Simulation summary

According to r²SCAN+rVV10, trigonal LiLuMg<sub>12</sub>Se<sub>13</sub>S in P3m1, trigonal has a net magnetic moment μ of 0.0 μ_B/atom. At the DFT-r2SCAN level, CsAu3In4 in P4/mmm shows a net magnetic moment μ of 0.0 μ_B/atom. According to DFT-r2SCAN, Ba2Te7O16 in P1 has a net magnetic moment μ of 0.0 μ_B/atom. At the DFT-HSE06 level, rhombohedral Mn<sub>6</sub>TeO<sub>12</sub> in R-3, rhombohedral shows a net magnetic moment μ of 0.0 μ_B/atom. According to r²SCAN+rVV10, rock-salt CaSe in Fm-3m has a net magnetic moment μ of 0.0 μ_B/atom. According to DFT-r2SCAN, orthorhombic BaZnF<sub>4</sub> in Cmc2<sub>1</sub>, orthorhombic has a net magnetic moment μ of 0.0 μ_B/atom. According to DFT-r2SCAN, LiTaN2 in I-42d has a net magnetic moment μ of 0.0 μ_B/atom. At the r²SCAN+U level, monoclinic CuTiO<sub>3</sub> in P2<sub>1</sub>/c, monoclinic shows a net magnetic moment μ of 0.0 μ_B/atom. According to DFT-r2SCAN, orthorhombic LiTiO<sub>2</sub> in Pmmn, orthorhombic has a net magnetic moment μ of 0.0 μ_B/atom. According to DFT-r2SCAN, orthorhombic Ni<sub>2</sub>Ir in Cmcm, orthorhombic has a net magnetic moment μ of 0.8 μ_B/atom. At the DFT-r2SCAN level, orthorhombic La<sub>3</sub>PS<sub>2</sub> in Immm, orthorhombic shows a net magnetic moment μ of 0.0 μ_B/atom. At the vdW-DF3-opt2 level, rhombohedral LiN<sub>2</sub> in R-3m, rhombohedral shows a net magnetic moment μ of 0.0 μ_B/atom.